Calculated properties

Formula & Case & Functional & Remark & Result \\
\hline
Mo(CH$_3$C(O)CHC(CH$_2$)O)* → Mo* + CH$_3$C(O)CHC(CH$_2$)O* on Mo(321) & - & r2SCAN+rVV10//rev-vdW-DF2 & this method puts whole depositions too far uphill & reaction energy (each species adsorbed separately) 0.07 eV \\
Ru(0001) with 1.0×10¹⁴ cm⁻² F adsorbed on the terrace & etch step *RuOF2 + *F → RuOF3(g) (the Ru is an adatom, and takes F from the terrace), lateral cell area of 1.01 nm² & rev-vdW-DF2//r2SCAN+rVV10 & not checked against measurements & reaction energy (to the adsorbed products, before desorption) 0.53 eV; reaction energy (to the adsorbed product in its lowest form found) 0.25 eV \\
surface reaction MoCl$_4$* + SiCl$_3$* ⟶ MoCl$_3$* + SiCl$_4$* on the Si-terminated Mo$_3$Si(110) slab & - & RPBE//rev-vdW-DF2 & this method puts whole depositions too far uphill & reaction energy (each species adsorbed separately) 0.35 eV \\
reaction Al(CH3CH(CH2)CH3)(iPr-amd)* → Al(iPr-amd)* + CH3CH(CH2)CH3* on Al-terminated θ-CuAl2(001) & iPr-amd: N,N'-diisopropylacetamidinate & RPBE//rev-vdW-DF2 & this method puts whole depositions too far uphill & reaction energy (each species adsorbed separately) 0.12 eV \\
methylated a-SiO$_2$ representing SiOCH, with surface densities of 2.8 nm⁻² for Si-CH$_3$ and 1.4 nm⁻² for OH & reaction [C5H7O2]* + MoO2Cl2 → Cl* + [C5H7O2]MoO2Cl* at a full inhibitor layer of acetylacetone (enol) (bound by Hacac + OH* → C5H7O2* + H2O; 0.7 per nm²), lateral cell area: 1.45 nm² & r2SCAN+rVV10 & not checked against measurements; one patch of a glass that a learned potential made; the slab may have a lower form & reaction energy (from the separated reactants to the adsorbed products) 0.89 eV \\
amorphous HfO2 with 6.7 OH per nm² & reaction O-H* + MoO2Cl2 → O-MoO2Cl* + HCl (first ligand exchange), 1.19 nm² cell & r2SCAN+rVV10 & not checked against measurements; one patch of a glass that a learned potential made; other bonds change too & reaction energy (from the separated reactants to the separated products) -0.52 eV; reaction energy (from the separated reactants to the adsorbed products, before desorption) -1.11 eV; desorption energy of the gaseous product 0.59 eV \\
reaction of adsorbed MoONCl$_2$ with adsorbed H to produce adsorbed MoONCl and HCl on the Mo/N-terminated (001) surface of β-Mo$_2$N & - & RPBE//rev-vdW-DF2 & this method puts whole depositions too far uphill & reaction energy (each species adsorbed separately) 1.70 eV \\
(2×1) Si(100) with one chlorine atom chemisorbed on each atom of the surface dimers & etch step (*Si)2(*SiCl)Si• + CCl4(g) → (*Si)2(*SiCl)SiCl + CCl3(g) (the dangling bond taking Cl from CCl4), periodic slab with a lateral area of 1.18 nm² & RPBE//r2SCAN+rVV10 & not checked against measurements & reaction energy (from the separated reactants to the separated products) -1.14 eV; reaction energy (from the separated reactants to the adsorbed products, before desorption) -1.03 eV; desorption energy of the gaseous product -0.11 eV \\
bare Cu(111) & reaction C8H17S* → C8H17* + S* at a full inhibitor layer of 1-octanethiol (bound by OctSH → C8H17S* + ½ H2; 6.1 per nm²), 1.48 nm² cell & r2SCAN+rVV10 & this method missed its lab check on layers' densities and losses; the products may lie far above their lowest places & reaction energy (to the adsorbed products) 1.44 eV \\
reaction SiOC(CH3)(CHC(CH3)(O))* → acac* + Si* on Si-terminated MnP-type RhSi(011) (axes b < a < c) & acac: acetylacetonate & rev-vdW-DF2 & not checked against measurements & reaction energy (each species adsorbed separately) 0.14 eV \\
reaction Sc(Me-amd)Cp2* → Sc(CH3NC(CH3)NCH2)Cp2* + H* on Al/Sc-terminated Al3Sc(111) & Me-amd: N,N'-dimethylacetamidinate & rev-vdW-DF2 & this method puts whole depositions too far uphill & reaction energy (each species adsorbed separately) -0.11 eV \\
MgF$_2$(110) & ligand transfer F* + Hhfac → hfac* + HF, which hands hfac to a top Mg atom (originally bonded to 5 F), lateral cell area of 1.58 nm² & ωB97M-V//r2SCAN+rVV10 & not checked against measurements; the product has a lower form & reaction energy (from the separated reactants to the separated products) 0.13 eV \\